{"formula": "FePdCu2", "sg": "I-4m2", "xc": "DFT (LDA)", "uniaxial magnetocrystalline anisotropy constant K_u (positive for easy axis) [MJ/m³]": -0.207, "μ_orb of the most magnetic element [μ_B]": 0.088, "VRH Poisson's ratio": 0.353, "aggregate compressional wave velocity V_P [km s⁻¹]": 5.339, "aggregate shear-wave velocity V_S [km s⁻¹]": 2.547, "elastic Debye temperature θ_D [K]": 374.0}